Computed values

| Formula | Symmetry | System | Method | Remark | Result |
|---|---|---|---|---|---|
| monoclinic ZrO2 | - | silicon–silicon defect pair (Si_Zr–Si_Zr) | HSE | - | E_b for Fermi level at the host's own trapped hole's level (energy cost of separating the pair) 0.34 eV; E_b for E_F = E_v + E_g/2 (energy cost of separating the pair) 0.77 eV; E_b for neutral pair from neutral constituents (energy cost of separating the pair) 0.77 eV |
| alpha-quartz GeO2 | - | hafnium–vacancy defect pair (Hf_Ge–V_Ge) | PBE0 | v_Ge can rearrange into a lower defect | E_b for (Hf_Ge-V_Ge)^0 formed from Hf_Ge^0 + V_Ge^0 (energy cost of separating the pair) 2.02 eV; E_b for (Hf_Ge-V_Ge)^1- formed from Hf_Ge^0 + V_Ge^1- (energy cost of separating the pair) 2.73 eV |
| monoclinic InGaZnO4 (indium gallium zinc oxide) | P2/m, no. 10 | tungsten–fluorine defect pair (W_In–F_i), alloy with ordered site occupancy | HSE | W_In(+3) may not be converged; F_i can rearrange into a lower defect | E_b for p-type limit, E_F = E_v (energy cost of separating the pair) 0.10 eV; E_b for E_F = E_v + E_g/2 (energy cost of separating the pair) 1.46 eV |
| sapphire (Al2O3) | - | vacancy–hydrogen defect pair (V_Al–H_i) | PBE0 | v_Al can rearrange into a lower defect | E_b for (V_Al-H_i)^0 formed from V_Al^1- + H_i^1+ (energy cost of separating the pair) 2.30 eV; E_b for (V_Al-H_i)^1- formed from V_Al^2- + H_i^1+ (energy cost of separating the pair) 2.59 eV; E_b for (V_Al-H_i)^2- formed from V_Al^3- + H_i^1+ (energy cost of separating the pair) 2.72 eV |
| β-Ga2O3 | C2/m | In on Ga's site next to a vacancy of Ga | HSE | In_Ga–v_Ga can rearrange into a lower defect; the host may rearrange around v_Ga(-2); v_Ga can rearrange into a lower defect | E_b for E_F = E_v + E_g/2 (energy cost of separating the pair) 0.18 eV |
| polar orthorhombic HfO2 | Pca2_1, no. 29 | aluminum–hydrogen defect pair (Al_Hf–H_i) | r²SCAN | - | E_b for (Al_Hf-H_i)^0 formed from Al_Hf^1- + H_i^1+ (energy cost of separating the pair) 0.79 eV; E_b for (Al_Hf-H_i)^2- formed from Al_Hf^1- + H_i^1- (energy cost of separating the pair) -0.02 eV |
| anatase (TiO2) | - | fluorine–yttrium defect pair (F_O–Y_Ti) | HSE | - | E_b for (F_O-Y_Ti)^1+ formed from F_O^1+ + Y_Ti^0 (energy cost of separating the pair) 0.40 eV; E_b for (F_O-Y_Ti)^0 formed from F_O^1+ + Y_Ti^1- (energy cost of separating the pair) 0.50 eV |
| hexagonal La2O3 | - | germanium–hydrogen defect pair (Ge_La–H_i) | PBE0 | the host may rearrange around Ge_La–H_i(-2) | E_b for (Ge_La-H_i)^2- formed from Ge_La^1- + H_i^1- (energy cost of separating the pair) 0.24 eV |